Computed values

* monoclinic ZrO$_2$, Si-Si pair ($\mathrm{Si_{Zr}}$–$\mathrm{Si_{Zr}}$), charge -1, spin 1/2, about C1 symmetry, nucleus: Zr with 7 O at 2.07 to 2.26 Å, 3.37 Å from the atom with the most spin: DD-PBE0 on HSE06 geometries (remark: hardly checked against measurements for such a metal; this charge is never the stable one; much of the isotropic part may be the PAW potential's error; the isotropic part is numerically unsure by about 3 MHz; the orbital term is left out, and may be large; the isotropic part lacks core polarization) isotropic hyperfine parameter a for zirconium-91 19.3 MHz